DFT results

| crystal | space group | theory | lattice constant a [Å] | lattice constant c [Å] |
|---|---|---|---|---|
| AgCu8In3 | P3m1 | r2SCAN | 5.004 | 7.916 |